Task: estimate the r2SCAN+rVV10 result for a Pnnm Pd2B(010)/P6_3/mmc Ru(0001) junction, lattice match 2.
Answer: interfacial work of separation 3.46 J/m2, shortest nearest-neighbour distance across the interface 2.10 Å and V_CPD -0.556 eV

Q: What does r2SCAN+rVV10 with HSE06 band edges give for a film of P6_3/mmc Ti3SiC2(0001) on Fm-3m PbS(111) (remark: this method failed a lab check: a barrier's change between two metals on one substrate)?
A: The p-type SBH is 0.758 eV.

Task: estimate the r2SCAN+rVV10 result for Fm-3m AgBr(110) on Pca21 HfO2(110).
Answer: interfacial work of separation 0.981 J/m2, shortest nearest-neighbour distance across the interface 2.13 Å and interface dipole potential 1.15 eV

Task: estimate the r2SCAN+rVV10 with HSE06 band edges result for the Pbam Ca2SnO4(010)/Cmc2_1 Mg2PN3(100) heterojunction.
Answer: valence band offset E_v(film) − E_v(substrate) -2.17 eV and conduction band offset E_c(film) − E_c(substrate) -2.84 eV

Q: What does r²SCAN give for PtRu on amorphous Al2O3 (remark: a learned potential made the glass; this method failed a lab check: effective work function on HfO₂)?
A: The effective gate work function φ_m,eff is 4.89 eV.

Q: What does HSE06 + SOC give for the GaAs/GaSb0.1875As0.8125 interface on GaAs(001)?
A: The conduction band offset E_c(second layer) − E_c(first layer) is -0.00979 eV, the valence band offset E_v(first layer) − E_v(second layer) is -0.305 eV, the calculated bandgap of the first layer is 1.30 eV and the calculated bandgap of the second layer is 0.989 eV.

Q: What does r2SCAN+rVV10 give for a P-4m2 AlInP2(112) [zincblende (110)]/Fd-3m Mg2GeO4(110) junction?
A: The interfacial work of separation is 2.09 J/m2, the shortest nearest-neighbour distance across the interface is 1.75 Å and the interface dipole potential is -0.311 eV.

Q: What does DD-r2SCANH give for pyrochlore scandium pyrosilicate in Fd-3m?
A: The minimum direct energy gap less the fundamental gap with the dielectric-dependent hybrid DD-r²SCANH is 0.08 eV.